- β-Si3N4 [P63/m], Zn on Si's site, neutral, 2 unpaired electrons, 1e20 defects/cm³: PBEsol (partly with r2SCAN force constants) + T-matrix and Boltzmann transport (remark: the same calculation in r2SCAN missed its lab check; leaves out scattering by the defect's spin or reorientation; this method makes the pure crystal's conductivity far too high; the force constants are rough; sensitive to a small gap between the defect's levels) average defect scattering rate of 2 THz phonons from the force-constant difference alone 4.7 ns⁻¹, average defect scattering rate of 3 THz phonons from the force-constant difference alone 45 ns⁻¹, average defect scattering rate of 4 THz phonons from the force-constant difference alone 57 ns⁻¹, average defect scattering rate of 6 THz phonons from the force-constant difference alone 270 ns⁻¹, average defect scattering rate of 8 THz phonons from the force-constant difference alone 200 ns⁻¹, average defect scattering rate of 12 THz phonons from the force-constant difference alone 140 ns⁻¹
- α-cristobalite SiO<sub>2</sub>(101) at a hydroxyl coverage of 4.9 nm⁻² (one OH per silanol Si), reaction O-H* + ScCp3 → O-Sc(C5H5)2* + CpH (first ligand exchange), 1.63 nm² cell: HSE06-D3(BJ)//r2SCAN+rVV10 with a ωB97M-V cluster correction (remark: not checked against measurements) E(separated products) − E(separated reactants) -1.21 eV, reaction energy from isolated reactants to adsorbed products (before desorption) -1.82 eV, desorption energy of the gas-phase product 0.61 eV
- W substituting for Si at the coincidence interface of C54 TiSi2(001) with Ru(0001), one solute atom per 0.79 nm², matched at 1:3 surface cells, rotated by 29.9°, Ru strained by 2% and 1.4%, with a the shortest axis and c the longest: PBEsol (remark: the same calculation in r2SCAN missed its lab check; an idealized interface, with no sites tried inside the Ru; the conductor would break within itself first) change in ideal work of separation per segregant atom, Rice-Wang thermodynamic model, segregant on the TiSi<sub>2</sub> fracture surface (negative if embrittling) -0.66 eV
- am-In<sub>2</sub>O<sub>3</sub>, In atom (neighbours O at 2.14, 2.17, 2.18, 2.25 and 2.28 Å; H at 1.85 Å; nearest metal In at 3.21 Å; 1.85 Å from the defect) at interstitial H (charge -1; as H on metal; nearest metals In at 1.9 Å, In at 2.8 Å, In at 2.8 Å, In at 3.1 Å and In at 3.5 Å): r2SCAN ΔSCF (remark: not checked against measurements; a learned potential made the glass; usually not the lowest form at this charge; without the cell's charged background, about 0.2 eV higher per unit of positive charge) ΔE<sub>B</sub>(In 3d) with respect to the pristine-film In average -0.34 eV
- gas-phase reaction of Ir(hfac)(CO)<sub>2</sub> with H<sub>2</sub>O to give IrH(hfac)(OH)(CO)<sub>2</sub>, hfac: hexafluoroacetylacetonate: ωB97X-D3(BJ) ΔS‡(298 K, 1 bar) relative to separated reactants on the singlet surface -140.2 J/(mol K), ΔZPE‡ (singlet, relative to separated reactants) -2.7 kJ mol⁻¹
- ferroelectric orthorhombic HfO<sub>2</sub>, Al substituting for Hf paired with Ti substituting for Hf, charge 0, spin 1/2, about C1 symmetry, nucleus: O with 1 Al at 1.88 Å, 1 Hf at 2.23 Å and 1 Ti at 2.70 Å, with the most spin: r2SCAN on HSE06 geometries (remark: a lower, rearranged state exists; the electron may be partly the host's own; in a test radical the isotropic part was over 25% off the all-electron value) isotropic hyperfine parameter a for ¹⁷O -89.8 MHz, axial component of the ¹⁷O hyperfine tensor, (A∥ − A<sub>iso</sub>)/2 -107 MHz
- H–Si(100)(2×1) with one Si–H bond per dimer atom, band of the bend of CH bonded to two C (the 9th highest in wavenumber of 9 such; one mode per cell) at the reacting site after the step Si-H* + SiPh(OMe)3 → Si-SiPh(OMe)2* + MeOH, 1.2 nm² cell: rev-vdW-DF2 (remark: the product may have lower forms) harmonic frequency 690 cm^-1
- hydrolytic Si–H bond scission in Si(SiH<sub>3</sub>)<sub>2</sub>F–H promoted by the acid H<sub>3</sub>O⁺ in aqueous solution (silicon cluster model), 3 further explicit waters, etchant at 1 mol/L, associative path: PBE0-D3(BJ)/SMD//B3LYP-D4 (remark: this method missed its lab check; probably too high, as the hydronium must stay beside the bond) G<sub>rel</sub> of the reactant complex (RC) at 25 °C, with the infinitely separated reactants set to zero 35.6 kJ mol⁻¹, free energy ΔG of the reaction intermediate referenced to infinitely separated reactants (adduct, 25 °C) 65.9 kJ mol⁻¹, G<sub>rel</sub> of TS2 (Si-H scission, 2 H transfers, T = 25 °C, isolated reactants as zero) 99.2 kJ mol⁻¹, Gibbs free energy change from the separated reactants to the product complex at 25 °C -30.2 kJ mol⁻¹